DFT results

The (010) surface of MgLa2Co2 [C2/m] (11.4 Å film) was studied in r²SCAN, where its average nearest-neighbor distance ⟨d$_{NN}$⟩ equals 2.498 angstrom, its vertical distance between the film's topmost and bottommost nuclei equals 9.415 angstrom and its shortest interatomic distance equals 2.190 angstrom.